Calculated properties

Compound	Symmetry	Theory	Result
Rh3PrC	No. 221	r²SCAN	d_NN(Rh–C) 2.11 angstrom; d_NN(Pr–Rh) 2.98 angstrom
Ta2TiSe6	No. 12	r2SCAN+rVV10	d_NN(Ta–Se) 2.56 angstrom; d_NN(Ti–Se) 2.56 angstrom
Ag5Pt3Ba16	No. 8	r²SCAN	d_NN(Ba–Pt) 3.12 angstrom; d_NN(Ba–Ag) 3.31 angstrom
AlBeLa3S7	No. 173	r²SCAN	d_NN(Be–S) 2.10 angstrom; d_NN(Al–S) 2.41 angstrom; d_NN(La–S) 2.79 angstrom